Calculated properties

According to r2SCAN, tetragonal Si$_{2}$Ti$_{2}$V (P4/mbm) has a ρ$_{calc}$ of 4.658 g cm⁻³, an average nearest-neighbour interatomic distance of 2.454 angstrom, a lattice parameter along the a axis of 6.449 angstrom, a cell parameter along the c axis of 3.477 angstrom and a mean separation ⟨d⟩ between vanadium and its 4 closest neighbors of 2.532 angstrom.

At the r2SCAN level, monoclinic BGa$_{7}$Ta$_{2}$W$_{4}$ (C2) shows a ρ$_{calc}$ of 12.67 g cm⁻³, an average nearest-neighbour interatomic distance of 2.519 angstrom, a lattice parameter along the a axis of 5.181 angstrom, a unit-cell edge length b of 17.49 angstrom, a cell parameter along the c axis of 5.179 angstrom and a β (conventional cell) of 116.9 degrees.

According to r2SCAN+D3(BJ), monoclinic Mo$_{3}$S$_{4}$Se$_{2}$TaTe$_{2}$ (Cm) has a ρ$_{calc}$ of 6.699 g cm⁻³, an average nearest-neighbour interatomic distance of 2.482 angstrom, a lattice parameter along the a axis of 26.79 angstrom, a unit-cell edge length b of 3.291 angstrom, a cell parameter along the c axis of 5.749 angstrom and a β (conventional cell) of 98.86 degrees.

According to r2SCAN, orthorhombic HfMo$_{8}$TiV$_{2}$ (Pmm2) has a ρ$_{calc}$ of 9.057 g cm⁻³, an average nearest-neighbour interatomic distance of 2.734 angstrom, a lattice parameter along the a axis of 5.218 angstrom, a unit-cell edge length b of 5.226 angstrom, a cell parameter along the c axis of 7.368 angstrom and a mean separation ⟨d⟩ between vanadium and its 16 closest neighbors of 3.084 angstrom.

At the HSE06 level, CsRbCd2OSe2 (P-1) shows a ρ$_{calc}$ of 5.037 g cm⁻³, an average nearest-neighbour interatomic distance of 2.556 angstrom, a lattice parameter along the a axis of 7.038 angstrom, a unit-cell edge length b of 7.715 angstrom, a cell parameter along the c axis of 8.712 angstrom and a mean separation ⟨d⟩ between cesium and its 2 closest neighbors of 3.183 angstrom.

According to r2SCAN, monoclinic AlTa$_{10}$Zn (C2/m) has a ρ$_{calc}$ of 15.01 g cm⁻³, an average nearest-neighbour interatomic distance of 2.810 angstrom, a lattice parameter along the a axis of 8.991 angstrom, a unit-cell edge length b of 6.912 angstrom, a cell parameter along the c axis of 7.136 angstrom and a β (conventional cell) of 108.3 degrees.

According to PBEsol, Mn4FeRu3Ni4Ga4 (P-43m) has a ρ$_{calc}$ of 9.286 g cm⁻³, an average nearest-neighbour interatomic distance of 2.485 angstrom, a lattice parameter along the a axis of 5.803 angstrom, a mean separation ⟨d⟩ between ruthenium and its 8 closest neighbors of 2.529 angstrom and a mean separation ⟨d⟩ between iron and its 8 closest neighbors of 2.463 angstrom.

According to HSE06, triclinic As$_{3}$Ba$_{2}$P$_{2}$Sb (P1) has a ρ$_{calc}$ of 5.027 g cm⁻³, an average nearest-neighbour interatomic distance of 2.558 angstrom, a lattice parameter along the a axis of 5.030 angstrom, a unit-cell edge length b of 7.234 angstrom, a cell parameter along the c axis of 7.292 angstrom and a mean separation ⟨d⟩ between arsenic and its 2 closest neighbors of 2.409 angstrom.

According to HSE06+D3, monoclinic As$_{3}$PSe$_{6}$ (Cm) has a ρ$_{calc}$ of 5.046 g cm⁻³, an average nearest-neighbour interatomic distance of 2.379 angstrom, a lattice parameter along the a axis of 13.44 angstrom, a unit-cell edge length b of 3.655 angstrom, a cell parameter along the c axis of 10.54 angstrom and a β (conventional cell) of 112.0 degrees.

According to r2SCAN, triclinic Pd$_{3}$Pt$_{3}$SiY$_{2}$ (P1) has a ρ$_{calc}$ of 11.66 g cm⁻³, an average nearest-neighbour interatomic distance of 2.497 angstrom, a lattice parameter along the a axis of 5.650 angstrom, a unit-cell edge length b of 5.673 angstrom, a cell parameter along the c axis of 6.533 angstrom and a mean Pt NN distance of 2.369 angstrom.

At the r2SCAN level, tetragonal HfPd$_{8}$Pt$_{4}$Zr$_{3}$ (I4/mmm) shows a ρ$_{calc}$ of 13.48 g cm⁻³, an average nearest-neighbour interatomic distance of 2.809 angstrom, a lattice parameter along the a axis of 7.959 angstrom, a cell parameter along the c axis of 8.102 angstrom, a mean separation ⟨d⟩ between hafnium and its 12 closest neighbors of 2.825 angstrom and a mean separation ⟨d⟩ between zirconium and its 12 closest neighbors of 2.833 angstrom.

At the r2SCAN level, orthorhombic Pt$_{7}$VZn (Imm2) shows a ρ$_{calc}$ of 18.45 g cm⁻³, an average nearest-neighbour interatomic distance of 2.675 angstrom, a lattice parameter along the a axis of 3.832 angstrom, a unit-cell edge length b of 8.400 angstrom, a cell parameter along the c axis of 8.285 angstrom and a mean separation ⟨d⟩ between zinc and its 12 closest neighbors of 2.765 angstrom.

At the r2SCAN level, orthorhombic Mo$_{2}$Pd$_{2}$TiV (Imma) shows a ρ$_{calc}$ of 9.271 g cm⁻³, an average nearest-neighbour interatomic distance of 2.614 angstrom, a lattice parameter along the a axis of 4.426 angstrom, a unit-cell edge length b of 4.428 angstrom, a cell parameter along the c axis of 18.41 angstrom and a mean separation ⟨d⟩ between vanadium and its 14 closest neighbors of 2.863 angstrom.

According to HSE06, triclinic K$_{2}$S$_{7}$SeSn$_{4}$ (P1) has a ρ$_{calc}$ of 3.291 g cm⁻³, an average nearest-neighbour interatomic distance of 2.519 angstrom, a lattice parameter along the a axis of 6.331 angstrom, a unit-cell edge length b of 7.311 angstrom, a cell parameter along the c axis of 9.844 angstrom and a mean Se NN distance of 2.543 angstrom.

According to r2SCAN, V5Se3S (Cm) has a ρ$_{calc}$ of 6.270 g cm⁻³, an average nearest-neighbour interatomic distance of 2.425 angstrom, a lattice parameter along the a axis of 12.91 angstrom, a unit-cell edge length b of 3.290 angstrom, a cell parameter along the c axis of 9.080 angstrom and a β (conventional cell) of 134.0 degrees.

At the PBEsol level, monoclinic Al$_{3}$BaCu$_{6}$Eu$_{2}$ (C2/m) shows a ρ$_{calc}$ of 6.196 g cm⁻³, an average nearest-neighbour interatomic distance of 2.585 angstrom, a lattice parameter along the a axis of 7.368 angstrom, a unit-cell edge length b of 12.75 angstrom, a cell parameter along the c axis of 5.714 angstrom and a β (conventional cell) of 115.6 degrees.

According to r2SCAN, monoclinic NbO$_{7}$SbSr$_{2}$ (Cm) has a ρ$_{calc}$ of 5.407 g cm⁻³, an average nearest-neighbour interatomic distance of 2.040 angstrom, a lattice parameter along the a axis of 27.32 angstrom, a unit-cell edge length b of 3.970 angstrom, a cell parameter along the c axis of 5.684 angstrom and a β (conventional cell) of 90.03 degrees.

At the r2SCAN level, Ti3Pt2NiAl3 (P-62m) shows a ρ$_{calc}$ of 8.233 g cm⁻³, an average nearest-neighbour interatomic distance of 2.555 angstrom, a lattice parameter along the a axis of 6.994 angstrom, a cell parameter along the c axis of 3.206 angstrom and a mean separation ⟨d⟩ between titanium and its 11 closest neighbors of 2.811 angstrom.

According to r2SCAN, Ba2Al3GaSe8 (Pm) has a ρ$_{calc}$ of 4.284 g cm⁻³, an average nearest-neighbour interatomic distance of 2.536 angstrom, a lattice parameter along the a axis of 6.228 angstrom, a unit-cell edge length b of 11.49 angstrom, a cell parameter along the c axis of 6.514 angstrom and a β (conventional cell) of 118.5 degrees.

According to r2SCAN, trigonal AlGa$_{2}$In$_{3}$Sb$_{6}$ (P31m) has a ρ$_{calc}$ of 5.353 g cm⁻³, an average nearest-neighbour interatomic distance of 2.710 angstrom, a lattice parameter along the a axis of 7.751 angstrom, a cell parameter along the c axis of 7.401 angstrom, a mean separation ⟨d⟩ between gallium and its 4 closest neighbors of 2.701 angstrom and a mean separation ⟨d⟩ between aluminum and its 4 closest neighbors of 2.715 angstrom.

In experiments on GaNb3 (Pm-3n), a = 5.165 Å (A15). At the r2SCAN level, A15 GaNb$_{3}$ shows a ρ$_{calc}$ of 8.414 g cm⁻³, an average nearest-neighbour interatomic distance of 2.657 angstrom, a lattice parameter along the a axis of 5.162 angstrom and a mean separation ⟨d⟩ between gallium and its 12 closest neighbors of 2.886 angstrom.

At the HSE06 level, Pb6SSe5 (C2/m) shows a ρ$_{calc}$ of 8.005 g cm⁻³, an average nearest-neighbour interatomic distance of 3.049 angstrom, a lattice parameter along the a axis of 22.55 angstrom, a unit-cell edge length b of 4.337 angstrom, a cell parameter along the c axis of 7.515 angstrom and a β (conventional cell) of 109.5 degrees.

At the PBEsol level, AlIn2Sb3 (Imm2) shows a ρ$_{calc}$ of 6.699 g cm⁻³, an average nearest-neighbour interatomic distance of 2.932 angstrom, a lattice parameter along the a axis of 5.924 angstrom, a unit-cell edge length b of 34.32 angstrom, a cell parameter along the c axis of 6.066 angstrom and a mean separation ⟨d⟩ between indium and its 8 closest neighbors of 3.155 angstrom.

At the r2SCAN level, Sr2PtPd3Al4 (P-4m2) shows a ρ$_{calc}$ of 6.626 g cm⁻³, an average nearest-neighbour interatomic distance of 2.699 angstrom and a mean separation ⟨d⟩ between platinum and its 4 closest neighbors of 2.517 angstrom.